Crystal	Space group	System	Functional	Remark	Result
hydroxylated monoclinic HfO2(-111) slab carrying 2.3 terminal OH groups, 2.3 bridging OH groups and 2.3 H2O molecules per square nanometer of surface	-	Zr atom (in C9H17N2Zr; bonded to 2 N and 5 C, and to 2 O of the surface) of the adsorbed product of the step O-H* + ZrCp(NMe2)3 → O-Zr(C5H5)(NMe2)2* + HNMe2, surface coverage 0.76 nm⁻²	r²SCAN+rVV10	the product may have lower forms	z − z(top heavy atom of the adsorbate-free surface) 1.5 Å
amorphous In-Ga-O with In:Ga = 1:2	-	O atom (bonded to 3 Ga; 2.48 Å from the defect) at interstitial H (charge +1; as a hydroxyl; nearest metals Ga at 2.3 Å, Ga at 2.4 Å, In at 2.8 Å, Ga at 3.0 Å and Ga at 3.0 Å)	LAK on r²SCAN geometries	such values missed their lab check; a learned potential made the glass; the sign means little, as η is near 1	nuclear quadrupole coupling constant C_Q of ¹⁷O 5.00 MHz
MgZnO2	Pmc21	interstitial K, an ordered alloy, in the growth that favours it most, with chemical potentials relative to the elements of -0.62 eV for K	r²SCAN with HSE06 band edges	a lower state may be missing; the host itself is unstable; the chemical potentials are unsure; not checked against measurements	defect formation energy at the valence band maximum (q = +1) 0.88 eV; ΔH_f (E_F = E_VBM + E_g/2) 2.82 eV
aqueous Si–N hydrolysis (cluster: Si(CH3)3-NHSiH3, model for: SiCN, reagent: H2O, assisting species: NH3)	-	explicit solvation by 3 further H2O, 1 mol dm⁻³ etchant, by an associative mechanism	r²SCAN-D4/SMD//B3LYP-D4	this method missed its lab check; in ωB97M-V/SMD it lies below a neighboring minimum, so is no barrier from that side	free energy of the second transition state (Si–N bond breaking and hydrogen transfer) with respect to the isolated reactants at 25 °C 93.9 kJ/mol
GeCl4 + CH3SH → GeCl3SCH3 + HCl (gas-phase protonolysis)	-	-	ωB97X-D3(BJ)	-	activation entropy at 298 K and 1 bar relative to the separated reactants on the singlet surface -155.0 J/(mol K); zero-point energy correction to the activation enthalpy from separated reactants (singlet pathway) -2.6 kJ/mol
Pd solute at a Σ27 [1-10](115) symmetric tilt GB in FCC Cu	-	replacing Cu at the most open boundary site, coverage of one solute atom per 1.00 nm²	r²SCAN	this method missed its lab check	E_seg relative to a substitutional site in bulk Cu (negative if bound) -0.31 eV
diamond cubic Si	Fd-3m	In on Si's site next to interstitial Li, charge 0, C3v symmetry, atom: the defect's Li, with 9 Si and 1 In as neighbours	HSE06 at r²SCAN's lattice	-	Einstein frequency along the stiffest axis (all other atoms fixed, 64-site supercell, single k-point) 414 1/cm
a-InGaZnO4 with 6.9 surface OH sites per nm²	-	band of the bend of OH bonded to Si (one mode per cell) at the reacting site after the step O-Si(SiCl3)Cl2* + H2O → O-Si(SiCl3)Cl(OH)* + HCl (earlier: Si2Cl6 binds at O-H and loses Cl as HCl; SiCl3 = trichlorosilyl), supercell cross-section 1.2 nm²	PBEsol	such values missed their lab check in r2SCAN+rVV10; one small patch, and a learned potential made the glass; another conformer than in r2SCAN+rVV10; the product may have lower forms	harmonic frequency 1181 1/cm